{"compound": "Y2HfN3", "space_group": "Immm, orthorhombic", "method": "r2SCAN", "magnetic moment [μB per atom]": 0.0}